Relaxed structures from a DFT study of Ge at the coincidence interface of Mo(110) with TiN(001)

They can include metastable forms and reference structures, such as a clean host or a free molecule. Learned potentials proposed many of the starting structures, and made any amorphous part.

A periodic cell (GeMo70N40Ti40), relaxed in r2SCAN with the first 32 atoms held:
151
Lattice="8.1857 0 0 1.819 10.29 0 0 0 22.2019" pbc="T T T"
N 4.09 0.006 18.455
N 6.087 2.063 18.514
N 3.911 8.24 18.514
N 8.182 0.006 18.633
Ti 6.169 0.065 18.627
Ti 4.034 2.012 18.583
Ti 6.021 4.099 18.626
Ti 3.978 6.204 18.626
Ti 5.964 8.291 18.583
Ti 3.829 10.238 18.627
N 2.019 2.012 18.674
Ti 8.172 2.114 18.725
N 4.009 4.093 18.707
N 8.087 4.115 18.713
Ti 1.993 4.153 18.685
N 1.911 6.188 18.713
N 5.989 6.21 18.707
Ti 8.005 6.15 18.685
Ti 1.826 8.189 18.725
N 7.979 8.291 18.674
Mo 4.085 3.926 20.912
Mo 5.914 6.377 20.912
Mo 2.296 1.406 21.02
Mo 7.702 8.897 21.02
Mo 7.676 1.219 21.227
Mo 5.025 1.287 21.184
Mo 6.89 3.856 21.203
Mo 3.109 6.447 21.203
Mo 4.973 9.016 21.184
Mo 2.322 9.084 21.227
Mo 1.296 3.853 21.275
Mo 8.702 6.45 21.275
Mo 1.371 0.047 1.149
Mo 4.091 0.005 1.055
Mo 3.177 2.604 1.103
Mo 5.881 2.579 1.092
Mo 2.304 5.146 1.145
Mo 5 5.149 1.082
Mo 7.697 5.156 1.147
Mo 4.119 7.721 1.092
Mo 6.824 7.694 1.104
Mo 8.629 10.253 1.149
Mo 0.46 2.553 1.164
Mo 9.541 7.747 1.164
Mo 2.292 1.286 3.338
Mo 5 1.295 3.333
Mo 7.719 1.29 3.349
Mo 4.099 3.862 3.339
Mo 6.816 3.87 3.341
Mo 3.187 6.426 3.341
Mo 5.904 6.437 3.339
Mo 2.284 9.007 3.348
Mo 5.003 9.002 3.332
Mo 7.711 9.012 3.338
Mo 1.362 3.859 3.351
Mo 8.641 6.438 3.351
Mo 4.093 0.003 5.543
Mo 5.924 2.594 5.529
Mo 4.081 7.701 5.528
Mo 1.361 0.008 5.553
Mo 0.478 2.572 5.553
Mo 3.186 2.593 5.566
Mo 2.274 5.148 5.564
Mo 5.002 5.147 5.583
Mo 7.73 5.149 5.564
Mo 6.818 7.701 5.565
Mo 9.526 7.724 5.553
Mo 8.643 10.287 5.553
Mo 5.097 1.417 7.67
Mo 4.906 8.877 7.669
Mo 2.295 1.29 7.77
Mo 7.75 1.276 7.779
Mo 1.363 3.814 7.799
Mo 4.115 3.907 7.823
Mo 6.919 3.898 7.768
Mo 3.086 6.399 7.767
Mo 5.892 6.389 7.822
Mo 8.642 6.483 7.801
Mo 2.256 9.022 7.779
Mo 7.712 9.007 7.77
Ge 4.091 0.003 9.451
Mo 6.613 0.046 9.976
Mo 8.379 2.401 10.011
Mo 1.63 7.894 10.008
Mo 3.387 10.257 9.978
Mo 3.696 2.37 10.094
Mo 5.802 4.068 10.106
Mo 2.098 4.551 10.131
Mo 7.911 5.742 10.13
Mo 4.199 6.228 10.106
Mo 6.313 7.926 10.09
Ti 4.092 0.004 12.003
N 6.153 0.011 12.143
Ti 6.097 2.068 12.144
Ti 3.906 8.231 12.143
N 3.849 10.288 12.144
Ti 8.184 0.005 12.188
Ti 1.975 2.089 12.189
N 4.021 2.069 12.191
N 8.137 2.079 12.212
N 1.866 8.222 12.212
N 5.983 8.23 12.189
Ti 8.028 8.211 12.19
N 1.953 4.146 12.301
N 6.037 4.099 12.267
Ti 8.096 4.109 12.264
Ti 3.99 4.153 12.268
Ti 6.013 6.146 12.267
Ti 1.905 6.191 12.261
N 3.967 6.2 12.267
N 8.05 6.153 12.3
N 4.091 0.005 14.233
Ti 6.138 0.012 14.291
N 8.184 0.005 14.313
Ti 4.038 2.05 14.306
N 1.996 2.062 14.334
N 6.09 2.06 14.289
Ti 8.14 2.065 14.327
Ti 1.861 8.236 14.325
N 3.912 8.241 14.289
N 8.005 8.239 14.333
Ti 5.962 8.251 14.305
Ti 3.863 10.289 14.29
Ti 1.958 4.125 14.393
N 3.999 4.119 14.382
Ti 6.041 4.107 14.366
N 8.091 4.121 14.387
N 1.91 6.18 14.387
Ti 3.96 6.193 14.367
N 6.002 6.181 14.382
Ti 8.043 6.175 14.393
Ti 4.09 0.006 16.447
N 2.042 0.005 16.452
N 6.139 0.007 16.452
Ti 8.183 0.006 16.483
Ti 1.993 2.05 16.51
Ti 6.097 2.05 16.461
N 4.044 2.059 16.456
N 8.141 2.058 16.498
N 1.951 4.119 16.546
Ti 3.995 4.113 16.536
N 6.049 4.122 16.51
Ti 8.099 4.109 16.525
Ti 1.9 6.193 16.526
N 3.951 6.18 16.509
Ti 6.005 6.19 16.535
N 8.049 6.184 16.546
N 1.858 8.243 16.498
N 5.955 8.243 16.456
Ti 3.902 8.251 16.46
Ti 8.007 8.253 16.508

A periodic cell (GeMo70N40Ti40), relaxed in r2SCAN with the first 32 atoms held:
151
Lattice="8.1857 0 0 1.819 10.29 0 0 0 22.2019" pbc="T T T"
N 4.09 0.006 18.455
N 6.087 2.063 18.514
N 3.911 8.24 18.514
N 8.182 0.006 18.633
Ti 6.169 0.065 18.627
Ti 4.034 2.012 18.583
Ti 6.021 4.099 18.626
Ti 3.978 6.204 18.626
Ti 5.964 8.291 18.583
Ti 3.829 10.238 18.627
N 2.019 2.012 18.674
Ti 8.172 2.114 18.725
N 4.009 4.093 18.707
N 8.087 4.115 18.713
Ti 1.993 4.153 18.685
N 1.911 6.188 18.713
N 5.989 6.21 18.707
Ti 8.005 6.15 18.685
Ti 1.826 8.189 18.725
N 7.979 8.291 18.674
Mo 4.085 3.926 20.912
Mo 5.914 6.377 20.912
Mo 2.296 1.406 21.02
Mo 7.702 8.897 21.02
Mo 7.676 1.219 21.227
Mo 5.025 1.287 21.184
Mo 6.89 3.856 21.203
Mo 3.109 6.447 21.203
Mo 4.973 9.016 21.184
Mo 2.322 9.084 21.227
Mo 1.296 3.853 21.275
Mo 8.702 6.45 21.275
Mo 1.366 0.013 1.149
Mo 3.177 2.573 1.103
Mo 5.883 2.55 1.091
Mo 2.304 5.113 1.144
Mo 4.997 5.118 1.087
Mo 7.696 5.123 1.149
Mo 4.12 7.689 1.09
Mo 6.82 7.659 1.095
Mo 8.626 10.22 1.148
Mo 5.908 10.266 1.055
Mo 0.458 2.52 1.161
Mo 9.543 7.713 1.165
Mo 2.286 1.23 3.331
Mo 4.994 1.23 3.331
Mo 4.104 3.8 3.341
Mo 6.815 3.805 3.344
Mo 3.189 6.37 3.345
Mo 5.902 6.368 3.342
Mo 2.287 8.947 3.344
Mo 5.005 8.934 3.325
Mo 7.712 8.946 3.328
Mo 7.715 1.233 3.352
Mo 1.363 3.798 3.351
Mo 8.642 6.376 3.351
Mo 7.731 5.056 5.545
Mo 1.351 7.634 5.548
Mo 3.175 10.197 5.545
Mo 5.888 10.172 5.503
Mo 8.641 10.175 5.542
Mo 0.461 2.481 5.553
Mo 3.176 2.502 5.563
Mo 5.899 2.477 5.551
Mo 2.299 5.047 5.557
Mo 5.008 5.062 5.584
Mo 4.093 7.628 5.552
Mo 6.81 7.619 5.573
Mo 4.907 1.04 7.604
Mo 6.913 3.811 7.729
Mo 3.138 6.297 7.744
Mo 8.713 6.358 7.735
Mo 7.742 1.143 7.758
Mo 2.268 1.172 7.77
Mo 1.383 3.721 7.795
Mo 4.141 3.786 7.835
Mo 5.935 6.323 7.834
Mo 4.925 8.827 7.818
Mo 7.69 8.845 7.797
Mo 2.261 8.927 7.774
Ge 5.969 2.183 9.475
Mo 3.432 2.282 9.973
Mo 8.482 2.382 9.995
Mo 3.616 10.111 9.966
Mo 8.374 10.087 10.001
Mo 2.112 4.623 10.081
Mo 7.833 6.072 10.13
Mo 4.108 6.46 10.125
Mo 1.692 7.911 10.068
Mo 6.139 8.296 10.086
Mo 5.845 4.507 10.224
Ti 6.082 2.123 12.04
Ti 4.073 0.064 12.072
N 6.145 0.061 12.149
N 4.01 2.121 12.133
N 2.029 0.057 12.182
Ti 8.193 0.05 12.15
Ti 1.972 2.122 12.194
N 8.132 2.135 12.174
Ti 3.962 4.205 12.226
Ti 8.093 4.186 12.203
N 1.854 8.272 12.245
Ti 3.898 8.31 12.209
N 5.956 8.317 12.239
Ti 7.994 8.267 12.207
N 1.935 4.204 12.269
N 6.018 4.182 12.282
Ti 1.894 6.239 12.293
N 8.028 6.227 12.299
N 3.939 6.265 12.296
Ti 5.986 6.271 12.306
N 4.084 0.054 14.243
Ti 2.034 0.046 14.303
Ti 6.132 0.058 14.286
N 8.174 0.051 14.3
N 1.991 2.105 14.334
Ti 4.034 2.097 14.305
N 6.082 2.102 14.263
Ti 8.128 2.107 14.307
N 3.9 8.283 14.33
Ti 5.953 8.3 14.332
Ti 6.032 4.147 14.351
Ti 1.946 4.164 14.378
N 3.987 4.162 14.363
N 8.082 4.162 14.359
N 1.898 6.221 14.396
Ti 3.947 6.228 14.384
N 5.992 6.219 14.399
Ti 8.034 6.215 14.392
Ti 1.847 8.282 14.351
N 7.994 8.284 14.351
Ti 4.089 0.032 16.441
N 6.135 0.029 16.449
N 2.036 0.028 16.458
Ti 8.175 0.033 16.486
Ti 1.986 2.075 16.503
N 4.041 2.079 16.454
Ti 6.097 2.072 16.468
N 8.135 2.08 16.489
N 1.946 4.138 16.538
Ti 3.993 4.128 16.533
N 6.045 4.139 16.502
Ti 8.092 4.125 16.519
Ti 1.895 6.208 16.525
N 3.946 6.198 16.516
Ti 6.002 6.202 16.537
N 8.045 6.203 16.546
N 1.853 8.265 16.51
Ti 3.892 8.273 16.47
N 5.952 8.262 16.467
Ti 8.007 8.272 16.52

A periodic cell (GeMo69N40Ti40), relaxed in r2SCAN with the first 32 atoms held:
150
Lattice="8.1857 0 0 1.819 10.29 0 0 0 22.2019" pbc="T T T"
N 4.09 0.006 18.455
N 6.087 2.063 18.514
N 3.911 8.24 18.514
N 8.182 0.006 18.633
Ti 6.169 0.065 18.627
Ti 4.034 2.012 18.583
Ti 6.021 4.099 18.626
Ti 3.978 6.204 18.626
Ti 5.964 8.291 18.583
Ti 3.829 10.238 18.627
N 2.019 2.012 18.674
Ti 8.172 2.114 18.725
N 4.009 4.093 18.707
N 8.087 4.115 18.713
Ti 1.993 4.153 18.685
N 1.911 6.188 18.713
N 5.989 6.21 18.707
Ti 8.005 6.15 18.685
Ti 1.826 8.189 18.725
N 7.979 8.291 18.674
Mo 4.085 3.926 20.912
Mo 5.914 6.377 20.912
Mo 2.296 1.406 21.02
Mo 7.702 8.897 21.02
Mo 7.676 1.219 21.227
Mo 5.025 1.287 21.184
Mo 6.89 3.856 21.203
Mo 3.109 6.447 21.203
Mo 4.973 9.016 21.184
Mo 2.322 9.084 21.227
Mo 1.296 3.853 21.275
Mo 8.702 6.45 21.275
Mo 4.088 0.003 1.072
Mo 3.176 2.6 1.12
Mo 5.88 2.578 1.104
Mo 5.002 5.146 1.104
Mo 4.115 7.718 1.104
Mo 6.819 7.694 1.119
Mo 1.37 0.042 1.166
Mo 0.455 2.549 1.179
Mo 2.302 5.138 1.157
Mo 7.698 5.155 1.156
Mo 9.54 7.747 1.179
Mo 8.627 10.252 1.166
Mo 2.286 1.28 3.36
Mo 4.993 1.286 3.362
Mo 7.716 1.285 3.375
Mo 1.367 3.847 3.385
Mo 4.098 3.858 3.365
Mo 6.812 3.86 3.367
Mo 3.187 6.431 3.365
Mo 5.9 6.429 3.365
Mo 8.638 6.429 3.372
Mo 2.273 9.008 3.388
Mo 5 8.997 3.36
Mo 7.708 9.006 3.362
Mo 0.463 2.565 5.582
Mo 3.198 2.564 5.624
Mo 5.914 2.566 5.578
Mo 2.273 5.145 5.588
Mo 4.994 5.141 5.606
Mo 7.717 5.136 5.588
Mo 4.096 7.711 5.585
Mo 6.812 7.695 5.599
Mo 9.538 7.708 5.583
Mo 3.184 10.286 5.591
Mo 5.892 10.281 5.586
Mo 8.613 10.284 5.614
Mo 7.744 1.241 7.807
Mo 2.29 1.298 7.816
Ge 5.033 1.295 7.791
Mo 1.339 3.813 7.808
Mo 6.868 3.846 7.797
Mo 3.112 6.425 7.777
Mo 5.904 6.397 7.846
Mo 8.652 6.452 7.806
Mo 2.271 9.027 7.81
Mo 7.715 8.972 7.795
Mo 4.092 3.891 7.854
Mo 4.963 8.958 7.852
Mo 6.346 0.158 9.954
Mo 3.829 2.011 10.022
Mo 8.297 2.47 9.995
Mo 1.624 7.875 10.008
Mo 6.24 8.264 10.043
Mo 3.64 10.13 9.967
Mo 5.748 4.098 10.1
Mo 2.183 4.528 10.083
Mo 7.812 5.816 10.1
Mo 4.25 6.298 10.084
Ti 4.095 0.011 12.049
Ti 8.179 0.014 12.073
Ti 1.996 2.092 12.088
Ti 6.081 2.071 12.109
Ti 8.001 8.228 12.117
Ti 3.908 8.255 12.123
N 2.033 0.013 12.162
N 6.151 0.016 12.155
N 4.024 2.064 12.185
N 8.139 2.084 12.172
Ti 3.988 4.139 12.197
Ti 8.095 4.122 12.195
Ti 1.899 6.193 12.198
Ti 6 6.181 12.215
N 1.85 8.234 12.188
N 5.967 8.259 12.209
N 1.957 4.146 12.255
N 6.034 4.111 12.26
N 3.957 6.213 12.257
N 8.036 6.17 12.271
N 4.089 0.014 14.239
Ti 2.034 0.01 14.263
Ti 6.144 0.018 14.264
N 8.18 0.012 14.273
N 1.994 2.069 14.304
Ti 4.032 2.054 14.278
N 6.09 2.064 14.277
Ti 8.143 2.067 14.279
Ti 1.958 4.128 14.35
Ti 6.035 4.112 14.339
N 8.089 4.126 14.349
Ti 3.956 6.199 14.345
Ti 1.856 8.247 14.293
N 3.906 8.249 14.282
N 8.002 8.245 14.312
Ti 5.959 8.261 14.296
N 3.995 4.126 14.35
N 1.906 6.186 14.352
N 5.998 6.186 14.358
Ti 8.038 6.182 14.36
N 2.038 0.011 16.44
Ti 4.088 0.011 16.436
N 6.139 0.009 16.438
N 4.042 2.064 16.443
N 5.956 8.245 16.449
Ti 8.183 0.011 16.482
Ti 1.986 2.057 16.509
Ti 6.102 2.056 16.455
N 8.14 2.061 16.476
N 1.949 4.121 16.524
Ti 3.992 4.117 16.53
N 6.047 4.125 16.495
Ti 8.099 4.112 16.506
Ti 1.898 6.194 16.508
N 3.949 6.183 16.496
Ti 6.005 6.189 16.53
N 8.048 6.186 16.529
N 1.857 8.248 16.481
Ti 3.896 8.254 16.455
Ti 8.011 8.251 16.511

A periodic cell (GeMo69N40Ti40), relaxed in r2SCAN with the first 32 atoms held:
150
Lattice="8.1857 0 0 1.819 10.29 0 0 0 22.2019" pbc="T T T"
N 4.09 0.006 18.455
N 6.087 2.063 18.514
N 3.911 8.24 18.514
N 8.182 0.006 18.633
Ti 6.169 0.065 18.627
Ti 4.034 2.012 18.583
Ti 6.021 4.099 18.626
Ti 3.978 6.204 18.626
Ti 5.964 8.291 18.583
Ti 3.829 10.238 18.627
N 2.019 2.012 18.674
Ti 8.172 2.114 18.725
N 4.009 4.093 18.707
N 8.087 4.115 18.713
Ti 1.993 4.153 18.685
N 1.911 6.188 18.713
N 5.989 6.21 18.707
Ti 8.005 6.15 18.685
Ti 1.826 8.189 18.725
N 7.979 8.291 18.674
Mo 4.085 3.926 20.912
Mo 5.914 6.377 20.912
Mo 2.296 1.406 21.02
Mo 7.702 8.897 21.02
Mo 7.676 1.219 21.227
Mo 5.025 1.287 21.184
Mo 6.89 3.856 21.203
Mo 3.109 6.447 21.203
Mo 4.973 9.016 21.184
Mo 2.322 9.084 21.227
Mo 1.296 3.853 21.275
Mo 8.702 6.45 21.275
Mo 3.17 2.598 1.112
Mo 5.874 2.574 1.098
Mo 4.993 5.144 1.097
Mo 4.113 7.715 1.098
Mo 6.814 7.69 1.114
Mo 5.904 10.288 1.067
Mo 1.365 0.038 1.162
Mo 0.451 2.546 1.172
Mo 2.296 5.139 1.153
Mo 7.689 5.153 1.151
Mo 9.535 7.742 1.174
Mo 8.621 10.247 1.155
Mo 2.28 1.273 3.349
Mo 4.982 1.277 3.352
Mo 7.706 1.278 3.366
Mo 1.348 3.849 3.364
Mo 4.085 3.854 3.356
Mo 6.797 3.855 3.357
Mo 3.175 6.425 3.362
Mo 5.889 6.428 3.359
Mo 8.624 6.43 3.368
Mo 2.272 8.994 3.367
Mo 4.994 8.992 3.359
Mo 7.699 8.999 3.356
Mo 8.633 2.541 5.555
Mo 3.164 2.563 5.592
Mo 5.88 2.55 5.562
Mo 2.249 5.134 5.573
Mo 4.98 5.138 5.597
Mo 7.707 5.131 5.575
Mo 4.079 7.701 5.586
Mo 6.79 7.698 5.61
Mo 9.518 7.713 5.573
Mo 3.167 10.271 5.588
Mo 5.894 10.271 5.569
Mo 8.616 10.266 5.59
Mo 6.829 3.797 7.707
Mo 7.704 1.224 7.791
Mo 2.275 1.257 7.783
Mo 5.004 1.308 7.842
Mo 1.318 3.768 7.788
Mo 4.049 3.867 7.808
Mo 3.069 6.39 7.76
Mo 8.636 6.467 7.808
Mo 2.248 9.012 7.826
Mo 7.678 8.982 7.8
Mo 5.877 6.384 7.864
Mo 4.946 8.953 7.854
Ge 7.861 5.127 9.739
Mo 6.393 0.121 9.959
Mo 3.719 2.032 10.039
Mo 8.401 2.318 10.001
Mo 5.609 3.935 10.047
Mo 1.626 7.898 10.006
Mo 6.225 8.192 10.013
Mo 3.581 10.129 9.979
Mo 2.201 4.519 10.105
Mo 4.205 6.302 10.078
Ti 4.099 0 12.029
Ti 8.186 0.008 12.109
Ti 1.997 2.098 12.14
Ti 6.099 2.069 12.108
Ti 8.097 4.174 12.134
Ti 6.073 6.15 12.141
Ti 3.923 8.242 12.133
N 2.036 0.007 12.173
N 6.152 0.022 12.164
N 4.03 2.05 12.207
N 8.154 2.094 12.187
N 6.04 4.107 12.229
Ti 4.003 4.153 12.208
N 1.863 8.241 12.198
N 5.984 8.243 12.194
Ti 8.012 8.233 12.195
N 1.968 4.16 12.258
Ti 1.904 6.212 12.25
N 3.994 6.207 12.255
N 8.067 6.207 12.371
N 4.096 0.008 14.24
Ti 2.047 0.006 14.268
Ti 6.142 0.025 14.278
N 8.187 0.018 14.283
N 1.998 2.071 14.313
Ti 4.043 2.054 14.293
N 6.096 2.072 14.273
Ti 8.146 2.076 14.289
Ti 6.048 4.118 14.343
N 8.097 4.127 14.349
Ti 3.975 6.198 14.34
N 6.009 6.185 14.346
N 3.919 8.247 14.286
Ti 5.965 8.248 14.292
Ti 1.867 8.251 14.319
N 8.011 8.252 14.335
Ti 1.96 4.136 14.353
N 4.006 4.127 14.35
N 1.92 6.191 14.37
Ti 8.049 6.188 14.409
N 2.043 0.011 16.442
Ti 4.09 0.012 16.444
N 6.142 0.012 16.445
N 4.046 2.064 16.449
Ti 8.186 0.012 16.485
Ti 1.99 2.058 16.506
Ti 6.103 2.057 16.455
N 8.142 2.063 16.479
N 1.952 4.121 16.527
Ti 3.996 4.117 16.529
N 6.052 4.127 16.493
Ti 8.103 4.112 16.52
Ti 1.905 6.194 16.51
N 3.957 6.183 16.498
Ti 6.008 6.19 16.543
N 1.862 8.249 16.496
N 5.958 8.245 16.451
Ti 3.902 8.253 16.456
Ti 8.014 8.255 16.504
N 8.052 6.186 16.555

A periodic cell (GeMo70N40Ti40), relaxed in r2SCAN with the first 32 atoms held:
151
Lattice="8.1857 0 0 1.819 10.29 0 0 0 22.2019" pbc="T T T"
N 4.09 0.006 18.455
N 6.087 2.063 18.514
N 3.911 8.24 18.514
N 8.182 0.006 18.633
Ti 6.169 0.065 18.627
Ti 4.034 2.012 18.583
Ti 6.021 4.099 18.626
Ti 3.978 6.204 18.626
Ti 5.964 8.291 18.583
Ti 3.829 10.238 18.627
N 2.019 2.012 18.674
Ti 8.172 2.114 18.725
N 4.009 4.093 18.707
N 8.087 4.115 18.713
Ti 1.993 4.153 18.685
N 1.911 6.188 18.713
N 5.989 6.21 18.707
Ti 8.005 6.15 18.685
Ti 1.826 8.189 18.725
N 7.979 8.291 18.674
Mo 4.085 3.926 20.912
Mo 5.914 6.377 20.912
Mo 2.296 1.406 21.02
Mo 7.702 8.897 21.02
Mo 7.676 1.219 21.227
Mo 5.025 1.287 21.184
Mo 6.89 3.856 21.203
Mo 3.109 6.447 21.203
Mo 4.973 9.016 21.184
Mo 2.322 9.084 21.227
Mo 1.296 3.853 21.275
Mo 8.702 6.45 21.275
Mo 1.34 0.038 1.147
Mo 3.145 2.593 1.099
Mo 5.849 2.572 1.084
Mo 2.272 5.134 1.141
Mo 4.968 5.138 1.081
Mo 7.667 5.149 1.137
Mo 4.089 7.712 1.087
Mo 6.792 7.687 1.095
Mo 8.597 10.245 1.142
Mo 5.88 10.288 1.05
Mo 8.611 2.544 1.16
Mo 9.511 7.741 1.157
Mo 2.227 1.274 3.332
Mo 4.926 1.283 3.327
Mo 7.651 1.275 3.336
Mo 1.302 3.842 3.343
Mo 4.037 3.849 3.324
Mo 6.747 3.849 3.334
Mo 3.133 6.413 3.335
Mo 5.845 6.413 3.325
Mo 8.576 6.413 3.336
Mo 2.225 8.989 3.336
Mo 4.948 8.985 3.328
Mo 7.645 8.99 3.323
Mo 5.798 2.558 5.511
Mo 8.552 2.563 5.524
Mo 7.638 5.126 5.542
Mo 4.032 7.666 5.515
Mo 9.458 7.675 5.503
Mo 3.094 10.283 5.521
Mo 5.807 10.26 5.539
Mo 8.517 10.264 5.523
Mo 3.084 2.557 5.579
Mo 2.203 5.111 5.552
Mo 4.914 5.113 5.574
Mo 6.732 7.676 5.567
Mo 7.519 1.309 7.645
Mo 2.152 8.899 7.572
Mo 6.769 3.862 7.745
Mo 4.874 8.884 7.731
Mo 4.823 1.247 7.78
Mo 2.131 1.273 7.781
Mo 1.232 3.82 7.77
Mo 4.03 3.854 7.836
Mo 3.058 6.362 7.766
Mo 5.824 6.373 7.838
Mo 8.579 6.433 7.759
Mo 7.577 8.971 7.766
Ge 0.377 0.051 9.554
Mo 1.675 7.746 9.935
Mo 6.061 0.193 10.005
Mo 8.225 2.572 9.992
Mo 2.783 0.007 10.116
Mo 5.809 4.064 10.146
Mo 2.172 4.424 10.089
Mo 7.841 5.788 10.097
Mo 4.229 6.218 10.106
Mo 6.26 8.169 10.086
Mo 3.965 2.18 10.172
Ti 0.076 0.022 12.023
N 1.923 8.241 12.141
Ti 8.075 8.22 12.149
N 2.143 0.015 12.189
Ti 4.218 0.009 12.242
N 6.232 0.017 12.193
Ti 2.046 2.111 12.203
Ti 6.151 2.081 12.188
N 8.204 2.092 12.163
Ti 8.142 4.13 12.247
Ti 1.94 6.197 12.207
Ti 3.971 8.242 12.181
N 6.044 8.235 12.246
N 4.095 2.093 12.287
N 6.076 4.121 12.299
N 1.995 4.158 12.279
Ti 4.022 4.164 12.285
N 4 6.212 12.263
Ti 6.052 6.17 12.253
N 8.082 6.169 12.283
N 0.047 0.012 14.288
Ti 2.081 0.01 14.303
N 4.134 0.013 14.318
Ti 6.201 0.014 14.319
N 2.037 2.076 14.338
Ti 4.082 2.075 14.343
N 6.138 2.07 14.317
Ti 8.185 2.065 14.318
N 3.948 8.249 14.294
Ti 6.006 8.243 14.334
N 8.047 8.244 14.33
Ti 1.895 8.253 14.308
Ti 1.989 4.14 14.386
N 4.031 4.137 14.397
Ti 6.076 4.12 14.382
N 8.127 4.127 14.377
N 1.94 6.194 14.363
Ti 3.991 6.204 14.361
N 6.037 6.186 14.386
Ti 8.077 6.185 14.389
Ti 4.11 0.009 16.446
Ti 0.019 0.008 16.503
N 2.059 0.011 16.461
N 6.163 0.008 16.464
Ti 2.004 2.055 16.506
N 4.063 2.068 16.476
Ti 6.128 2.057 16.465
N 8.162 2.062 16.497
N 1.968 4.125 16.543
Ti 4.011 4.122 16.544
N 6.067 4.127 16.516
Ti 8.119 4.116 16.521
Ti 1.917 6.199 16.52
N 3.968 6.185 16.508
Ti 6.024 6.191 16.547
N 8.068 6.188 16.543
N 1.877 8.249 16.491
N 5.977 8.241 16.47
Ti 3.912 8.255 16.451
Ti 8.037 8.252 16.515

A periodic cell (GeMo69N40Ti40), relaxed in r2SCAN with the first 32 atoms held:
150
Lattice="8.1857 0 0 1.819 10.29 0 0 0 22.2019" pbc="T T T"
N 4.09 0.006 18.455
N 6.087 2.063 18.514
N 3.911 8.24 18.514
N 8.182 0.006 18.633
Ti 6.169 0.065 18.627
Ti 4.034 2.012 18.583
Ti 6.021 4.099 18.626
Ti 3.978 6.204 18.626
Ti 5.964 8.291 18.583
Ti 3.829 10.238 18.627
N 2.019 2.012 18.674
Ti 8.172 2.114 18.725
N 4.009 4.093 18.707
N 8.087 4.115 18.713
Ti 1.993 4.153 18.685
N 1.911 6.188 18.713
N 5.989 6.21 18.707
Ti 8.005 6.15 18.685
Ti 1.826 8.189 18.725
N 7.979 8.291 18.674
Mo 4.085 3.926 20.912
Mo 5.914 6.377 20.912
Mo 2.296 1.406 21.02
Mo 7.702 8.897 21.02
Mo 7.676 1.219 21.227
Mo 5.025 1.287 21.184
Mo 6.89 3.856 21.203
Mo 3.109 6.447 21.203
Mo 4.973 9.016 21.184
Mo 2.322 9.084 21.227
Mo 1.296 3.853 21.275
Mo 8.702 6.45 21.275
Mo 4.103 0.019 1.065
Mo 3.19 2.62 1.111
Mo 5.892 2.595 1.1
Mo 5.013 5.165 1.093
Mo 4.13 7.736 1.097
Mo 6.833 7.711 1.112
Mo 1.385 0.062 1.156
Mo 0.472 2.569 1.174
Mo 2.317 5.159 1.15
Mo 7.708 5.171 1.151
Mo 9.555 7.763 1.173
Mo 8.644 10.27 1.157
Mo 2.317 1.313 3.349
Mo 7.736 9.042 3.348
Mo 5.018 1.324 3.35
Mo 7.747 1.323 3.363
Mo 1.384 3.891 3.365
Mo 4.118 3.889 3.354
Mo 6.832 3.893 3.358
Mo 3.219 6.457 3.353
Mo 5.921 6.466 3.355
Mo 8.663 6.466 3.36
Mo 2.316 9.031 3.365
Mo 5.028 9.035 3.359
Mo 6.863 0.057 5.547
Mo 1.407 7.755 5.549
Mo 1.415 0.049 5.593
Mo 4.122 0.04 5.585
Mo 0.497 2.614 5.568
Mo 3.22 2.623 5.597
Mo 5.935 2.622 5.568
Mo 2.307 5.198 5.576
Mo 5.03 5.192 5.597
Mo 7.752 5.19 5.575
Mo 6.85 7.746 5.575
Mo 4.145 7.776 5.597
Mo 7.837 9.091 7.643
Mo 2.338 1.339 7.794
Mo 7.777 1.321 7.784
Mo 5.082 1.413 7.841
Mo 1.37 3.878 7.795
Mo 4.117 3.929 7.831
Mo 6.921 3.928 7.766
Mo 5.929 6.447 7.829
Mo 3.15 6.462 7.775
Mo 8.697 6.521 7.802
Mo 2.344 9.082 7.79
Mo 5.021 9.044 7.899
Ge 6.826 8.05 9.714
Mo 6.392 0.166 9.907
Mo 1.623 0.049 9.979
Mo 3.756 2.025 10.048
Mo 8.374 2.402 10.004
Mo 1.743 7.871 9.991
Mo 5.739 4.023 10.087
Mo 2.259 4.494 10.09
Mo 7.882 5.682 10.093
Mo 4.226 6.213 10.122
Ti 5.893 10.251 12.026
Ti 6.072 2.032 12.113
Ti 7.943 8.201 12.068
N 3.821 10.268 12.124
N 7.937 10.269 12.135
Ti 9.962 10.27 12.122
N 4.016 2.023 12.205
Ti 1.985 2.075 12.154
N 8.128 2.061 12.198
Ti 3.993 4.114 12.224
Ti 8.082 4.093 12.225
N 8.026 6.139 12.242
Ti 1.88 6.18 12.204
Ti 5.995 6.174 12.237
N 1.823 8.211 12.187
Ti 3.905 8.224 12.196
N 1.956 4.128 12.273
N 6.026 4.08 12.258
N 3.946 6.182 12.269
N 5.911 8.226 12.301
N 5.895 10.285 14.234
N 1.984 2.049 14.318
Ti 4.03 2.03 14.296
N 6.079 2.042 14.28
Ti 8.128 2.051 14.307
Ti 6.028 4.091 14.346
Ti 3.946 6.181 14.348
Ti 8.027 6.168 14.35
Ti 1.83 8.227 14.296
N 3.882 8.23 14.301
N 7.986 8.226 14.318
Ti 3.845 10.279 14.258
Ti 7.943 10.283 14.271
N 9.988 10.281 14.284
Ti 1.949 4.113 14.364
N 3.988 4.107 14.363
N 8.08 4.111 14.36
N 1.892 6.169 14.355
N 5.986 6.164 14.362
Ti 5.946 8.235 14.352
N 2.032 0.002 16.446
Ti 4.081 0.001 16.443
N 6.132 -0.001 16.441
N 4.037 2.055 16.449
Ti 8.175 0 16.481
Ti 1.983 2.049 16.506
Ti 6.094 2.045 16.458
N 8.134 2.052 16.486
N 1.943 4.113 16.532
Ti 3.986 4.108 16.535
N 6.042 4.115 16.5
Ti 8.093 4.104 16.509
Ti 1.891 6.184 16.513
N 3.942 6.172 16.502
Ti 5.999 6.179 16.531
N 8.041 6.178 16.527
N 1.848 8.238 16.484
Ti 3.889 8.243 16.454
N 5.949 8.236 16.478
Ti 8.003 8.243 16.519
